First-principles data

Compound & Space group & System & Functional & Directionally averaged hole effective mass (harmonic mean) [mₑ] & Total energy per atom referenced to zero strain [meV per atom] & Average in-plane stress (σ$_{xx}$ + σ$_{yy}$)/2 (tensile > 0) [GPa] \\
\hline
Al$_{4}$SiC$_{4}$ & P6$_{3}$mc & biaxially strained by -1% in the (0001) plane & DFT-r2SCAN & 1.048 & 3.570 & -5.150 \\